{"compound": "SiO2(101) surface (α-cristobalite) bearing 4.9 OH/nm² as single silanols", "system": "reaction O-H* + Ni(dmap)2 → O-Ni(dmap)* + Hdmap (first ligand exchange; dmap = 1-dimethylamino-2-propoxo), cell cross-section 1.63 nm² parallel to the surface", "method": "ωB97M-V//r2SCAN+rVV10", "remark": "not checked against measurements", "energy of adsorption before reaction, with negative values for bound states [eV]": -1.81, "reaction energy after desorption of the gaseous product, relative to the separated reactants [eV]": -0.26, "reaction energy from separated reactants to separated products, best site found [eV]": -0.54, "ΔE_rxn from the separated reactants to the adsorbed products, prior to desorption [eV]": -1.97, "E_des of the gaseous product [eV]": 1.70}